Simulation summary

SnGe3 in R-3, (11-20) surface, 15.5 Å film / BLYP (remark: doubtful: it includes the strain energy of another functional's geometry) / surface energy 0.34 J/m2